DFT results

compound & symmetry & system & method & remark & E$_{surf}$ [J/m^2] \\
\hline
Al$_2$Cu$_4$Zr$_3$ & C2/m & (001) surface, 14.1 Å thin film & MACE-MPA-0 (machine-learned potential) & - & 1.43 \\
Au$_5$MgSr & I$\bar{4}$m2 & (100) surface, 10.7 Å thin film & HSE12 & doubtful: it includes the strain energy of another functional's geometry & 0.92 \\